| Crystal | Symmetry | System | Theory | Remark | Result |
|---|---|---|---|---|---|
| BiCa2S | R-3m | P substituting for S (P_S), 1 of 7 replaced | r2SCAN | doubtful: the average over energy may be far from the value at the Fermi level itself, and can even change the other way | density of states within about 0.4 eV of the Fermi level 0.130 states/eV per atom |
| (010)-oriented Ca3NiPd surface | P2_1/m | film thickness 6.2 Å | optB88-vdW | - | calculated band gap 0.00 eV |
| V3W | P4/mmm | - | HISS | - | density of states within about 0.4 eV of the Fermi level 1.047 states/eV per atom |
| SbTeBr | P3m1 | As substituting for Te, 1 in 9 | r2SCAN+D3(BJ) | doubtful | substitution energy 0.94 eV |